compound, symmetry, case, functional, calculated VBM–CBM gap [eV]
orthorhombic Zr2GaBi, "Amm2, No. 38", +3% shear strain between [001] and [010], DFT-LDA, 0.00